First-principles data

Crystal & Space group & Case & Method & Remark & Result \\
\hline
KNiCoF6 & C2 & - & r2SCAN+U & - & electrons per atom (filled shells, K 3p) 6.0; band centre from the valence band top (filled shells, K 3p) -9.96 eV; electrons per atom (filled shells, Ni 3d) 8.1; band centre from the valence band top (filled shells, Ni 3d) -1.39 eV; electrons per atom (filled shells, Co 3d) 6.6; band centre from the valence band top (filled shells, Co 3d) -4.74 eV \\
PtRh$_{2}$Ba$_{6}$ & P-31m & - & DFT-r2SCAN & - & field gradient Vzz (Pt) 0.56 ×10²¹ V/m²; field gradient's asymmetry (Pt) 0.00 \\
1L-GaSe on a 1T-TaSe$_{2}$ electrode & - & - & r2SCAN+rVV10 & - & change of vacuum level on adding the sheet -0.155 eV \\
face-centered cubic Pb(110)/cubic Y$_{3}$Al$_{5}$O$_{12}$(110) interface & - & - & r2SCAN+rVV10 & - & interface dipole 0.51 eV \\
Fe$_{2}$ScSi$_{2}$ & I4/mmm & - & r2SCAN + SOC & - & magnetic anisotropy constant -0.18 MJ/m³; magnetic anisotropy energy -0.041 meV per magnetic atom \\
BiCa$_{2}$F & P2$_{1}$/c & vacant bismuth site (Vac$_{\mathrm{Bi}}$) & DFT-HSE06 & - & transition level above valence band (+2/+1) 0.43 eV; transition level below conduction band (+2/+1) 1.13 eV; transition level above valence band (+1/0) 1.45 eV; transition level below conduction band (+1/0) 0.11 eV \\
skippenite (Bi$_{2}$TeSe$_{2}$) & - & - & HSE06 + SOC & - & undoped Seebeck coefficient (c, 300 K) 33 μV/K \\
FeMg$_{3}$Sc$_{4}$ & P4/mmm & - & r2SCAN + SOC & - & magnetic anisotropy constant 0.013 MJ/m³; magnetic anisotropy energy 0.014 meV per magnetic atom \\
Pt$_{3}$Co$_{2}$Fe$_{2}$ & Cmmm & - & r2SCAN + SOC & - & orbital moments (spins along a, Fe) 0.071 μB; orbital moments (spins along a, Co) 0.066 μB; orbital moments (spins along b, Fe) 0.078 μB; orbital moments (spins along b, Co) 0.066 μB \\
Te$_{2}$O$_{5}$ & P2$_{1}$ & - & DFT-r2SCAN & - & rms displacement at 298 K (Te, a) 0.068 Å; rms displacement at 298 K (Te, b) 0.072 Å; rms displacement at 298 K (Te, c) 0.073 Å; rms displacement at 298 K (O, a) 0.088 Å; rms displacement at 298 K (O, b) 0.097 Å; rms displacement at 298 K (O, c) 0.092 Å \\
RuHfCaO$_{6}$ & P-31c & - & DFT-r2SCAN & - & spin wave stiffness 312 meV Å²; exchange stiffness 2.1 pJ/m \\
Sr$_{5}$As$_{2}$ & C2/c & - & r2SCAN+rVV10 & - & energy above hull 58 meV/atom; states at Fermi level 0.012 per eV per atom; unenhanced Sommerfeld coefficient 0.21 mJ/(mol K²) \\
AlIrFeHf & F-43m & - & HSE06 + SOC & - & undoped Seebeck coefficient with scattering by density of states (900 K) 744 μV/K \\
Bi$_{5}$Ba$_{4}$As$_{2}$ & P2/m & - & r2SCAN+rVV10 & - & daylight through a 10 nm film 39 % \\
1L-antimonene on a WSi$_{2}$(110) electrode & - & - & r2SCAN+rVV10 & the sheet didn't stay whole & change of vacuum level on adding the sheet -0.116 eV \\
Sn$_{2}$Cd$_{2}$Sb$_{3}$As & C2 & - & GW (G0W0 from HSE06) & - & theoretical least direct gap 0.16 eV \\
CuAu-type NbIr(100)/cubic ZnGa$_{2}$O$_{4}$(100) interface & - & - & r2SCAN+rVV10 & - & interface dipole -1.56 eV \\
trirutile Ta$_{2}$MgO$_{6}$ & - & tungsten substitutional on tantalum (W$_{\mathrm{Ta}}$), in the growth environment that most promotes this defect & r2SCAN with HSE06 band edges & - & formation energy with Fermi level at valence band top (charge +1) -2.74 eV; formation energy with Fermi level at valence band top (charge 0) 0.67 eV; formation energy with Fermi level at valence band top (charge -1) 4.52 eV; formation energy with Fermi level at valence band top (charge -2) 8.50 eV; formation energy with Fermi level at valence band top (charge -3) 12.88 eV \\
PtPd$_{8}$Co$_{2}$ & C2/m & - & r2SCAN + SOC & - & orbital moments (spins along [0.31 0 1], Co) 0.096 μB; orbital moments (spins along [0.31 0 1], Pt) 0.096 μB \\
CaTa$_{2}$O$_{11}$P$_{2}$ & C2/c & hole carriers & HSE06 + SOC & - & highest power factor over relaxation time (600 K) 8.3 ×10¹⁰ W/(m K² s); highest power factor over relaxation time (900 K) 12 ×10¹⁰ W/(m K² s) \\
Ca$_{2}$SrPN & P4/mmm & hole carriers & HSE06 + SOC & - & Seebeck coefficient at 900 K (doping 1e+18 per cm³) 579 μV/K; Seebeck coefficient at 900 K (doping 1e+19 per cm³) 386 μV/K; Seebeck coefficient at 900 K (doping 1e+20 per cm³) 214 μV/K; Seebeck coefficient at 900 K (doping 1e+21 per cm³) 91 μV/K \\
AuRhNbTa & P4mm & - & DFT-r2SCAN & - & field gradient Vzz (Au) -10.7 ×10²¹ V/m²; field gradient's asymmetry (Au) 0.00 \\
Cu$_{4}$PtY$_{5}$ & P4/mmm & - & DFT-r2SCAN & - & field gradient Vzz (Pt) -6.19 ×10²¹ V/m²; field gradient's asymmetry (Pt) 0.00 \\
amorphous Al3O3N & - & interstitial Ag, mean over sites & DFT-HSE06 & this method missed its lab check in oxides; a learned potential made the glass; only 3 of 6 sites gave a value & vertical level above valence band (charge +2 to +1) 1.74 eV; vertical level below conduction band (charge +2 to +1) 2.89 eV \\
Ga$_{3}$Ir$_{2}$Sc$_{3}$ & P-62m & - & DFT-r2SCAN & - & field gradient Vzz (Ir) 25.0 ×10²¹ V/m²; field gradient's asymmetry (Ir) 0.00 \\
AlCuTeS & I2$_{1}$2$_{1}$2$_{1}$ & - & DFT-r2SCAN & signs depend on the cell's orientation & Pockels coefficient (r52) 0.68 pm/V; Pockels coefficient (r41) 0.49 pm/V; Pockels coefficient (r63) 0.46 pm/V \\
InBi/GaN(10-10) & - & - & r2SCAN with HSE06 band edges & this method failed its lab check & electron barrier 1.15 eV \\
Ga$_{4}$CdAs$_{4}$Se & R3m & - & r2SCAN + SOC & The undoped crystal's own electrons and holes change the coefficient by 10 μV/K or more up to 10¹⁸ per cm³ at 900 K, and the second set's often at heavier doping and lower temperature too. Those values hang on the gap, and on giving electrons and holes the same relaxation time. r2SCAN usually makes a gap too narrow. HSE06 gives these bands a gap of 1.04 eV & undoped conductivity over relaxation time (a, 300 K) 3.5e-06 ×10¹⁸ per Ω m s; undoped conductivity over relaxation time (c, 300 K) 2.5e-06 ×10¹⁸ per Ω m s \\
Al$_{3}$Zn$_{4}$AuBa$_{2}$ & P-4m2 & - & DFT-r2SCAN & - & quadrupole coupling size (Au) 386 MHz; highest NQR line (Au) 193 MHz \\
Bi$_{2}$Te$_{4}$O$_{11}$ & P2$_{1}$/c & hole carriers & DFT-HSE06 & The holes are so heavy that they may hop rather than move in bands, which the calculation assumes & Seebeck coefficient at 900 K (doping 1e+18 per cm³) 780 μV/K; Seebeck coefficient at 900 K (doping 1e+19 per cm³) 581 μV/K; Seebeck coefficient at 900 K (doping 1e+20 per cm³) 383 μV/K; Seebeck coefficient at 900 K (doping 1e+21 per cm³) 187 μV/K \\
TaN(10-10) (P-62m)/orthorhombic Ba$_{3}$P$_{4}$(010) & - & - & r2SCAN+rVV10 with HSE06 band edges & this method failed a lab check: a barrier's change between two metals on one substrate & electron barrier 0.16 eV; hole barrier 0.91 eV \\
PtNiSrGe$_{2}$ & I-4m2 & - & DFT-r2SCAN & - & field gradient Vzz (Pt) 2.35 ×10²¹ V/m²; field gradient's asymmetry (Pt) 0.00; field gradient's asymmetry (Ge) 0.05 \\